[DFT-r2SCAN] hafnium diboride (space group P6/mmm), carbon trapped by the hafnium vacancy, C coordinated to 3 B, host B in off-lattice positions: lowest of the three local vibrational mode energies of C (host atoms fixed) = 58 meV, second-lowest of the three local vibrational mode energies of C (host atoms fixed) = 72 meV, energy of the highest of the three local vibrational modes of C in a frozen host lattice = 79 meV